First-principles data

[r2SCAN meta-GGA] tetragonal In₅NiZr₂ (space group #136) (remark: metallic, and in good metals electrons carry most of the heat): B/G ratio = 1.81, longitudinal speed of sound = 4.47 km s⁻¹, transverse sound velocity = 2.52 km s⁻¹, average acoustic velocity = 2.81 km s⁻¹, characteristic Debye temperature Θ = 301 K, minimum lattice contribution to the thermal conductivity = 0.69 W/m·K
[r2SCAN+rVV10] monoclinic cesium hydroxide (space group #11): electron effective mass m_n* (density of states) = 0.39 m0, conduction band effective density of states N_c at room temperature = 6.1e+18 cm⁻³, energy difference between the first and second conduction bands = 0.30 eV, hole effective mass = 2.4 m0, hole DOS mass m_dh = 5.1 m0, effective density of states at the valence band edge at room temperature = 2.9e+20 cm⁻³